Compound  Symmetry  Case  Theory  Result
NaIF<sub>6</sub>  No. 166  -  PBEsol  median ħω of optical transitions 7.444 eV
Cs2SrZn2S4  C2/m  -  PBEsol  lattice parameter a 15.74 Å; lattice constant b 4.069 Å; c-axis lattice parameter 8.093 Å; crystal density 4.175 g/cm³; nearest-neighbor distance averaged over all atoms 2.631 Å; β (conventional cell) 110.0 degrees
In<sub>3</sub>Pt<sub>7</sub>  No. 12  uniaxially strained by +0.8% along [010]  r2SCAN  volume 16.6 Å^3/atom
Y12AlSn3  P4/mmm  -  MACE-MPA-0 (machine-learned potential)  volume 28.6 Å^3/atom
Au4In3Sb  Cmmm  -  PBEsol  volume 22.2 Å^3/atom
MgBi2O6  P42/mnm  +3% uniaxial strain along [110]  PBEsol  elastic strain energy 7.642 meV per atom; σ (uniaxial, tension positive) 6.599 GPa
CdZrSi2O7  C2  -1.5% uniaxial strain along [100]  HSE06  volume 12.3 Å^3/atom
corundum-type Ta<sub>2</sub>Mg<sub>4</sub>O<sub>9</sub>  -  (11-20) biaxial strain, ε = +2%  PBEsol  direction-averaged hole mass m<sub>h</sub> (harmonic mean) 1.192 m_0; elastic strain energy 7.095 meV per atom; average in-plane stress (σ<sub>xx</sub> + σ<sub>yy</sub>)/2 (tensile > 0) 5.425 GPa